Computed values

Q: What does DSH give for O-site Cl (Cl_O) (site 1 of 5) in CoC₁₄N₂H₁₈O₅ (space group Pm, #6) (1 of 5 replaced)?
A: The theoretical HOMO-LUMO gap is 3.240 eV, the net spin magnetisation per cell is 2 Bohr magnetons and the maximum local spin moment is 2.767 Bohr magnetons.

Task: estimate the RS-DDH result for Sr-site Na (Na_Sr) in SrPdBi₂O₆ (space group R3, #146) (1 of 4 replaced).
Answer: theoretical HOMO-LUMO gap 1.095 eV, net spin magnetisation per cell 1 Bohr magnetons and maximum local spin moment 0.160 Bohr magnetons

Q: What does HSE06 give for the neutral In vacancy (V_In) (site 3 of 4) in In₇As₅Sb₂ (space group I4̄m2, #119) (28-atom host supercell)?
A: The theoretical HOMO-LUMO gap is 0.000 eV.

Q: What does PBEsol give for the neutral Cu vacancy (V_Cu) in BaCuN (space group P4₂/mmc, #131) (24-atom host supercell)?
A: The theoretical HOMO-LUMO gap is 0.000 eV.